Calculated properties

At the hybrid DFT (HSE06) level, monoclinic In2AlP2As (Cm) (at 2 GPa) shows a lowest optical phonon at the zone centre (negative if imaginary) of 46.21 cm⁻¹.

According to DFT-PBEsol, tetragonal AlN (P42/mnm) (-2% biaxial strain in the (110) plane) has a lowest optical phonon at the zone centre (negative if imaginary) of 133.9 cm⁻¹, a mean lattice thermal conductivity at 300 K of 228.2 W/(m K), a lattice thermal conductivity across the c axis at 300 K of 198.3 W/(m K), a lattice thermal conductivity along the c axis at 300 K of 287.9 W/(m K) and a mean lattice thermal conductivity at 300 K with a single isotope of each element of 228.4 W/(m K). Experiment gives unstrained AlN (P63mc) a thermal conductivity of 260 W/(m K) (ceramic, >99.8% purity) and a thermal conductivity of 180 W/(m K) (substrate ceramic). Experiment gives unstrained AlN (hexagonal, P63mc) a thermal conductivity of 285 W/(m K).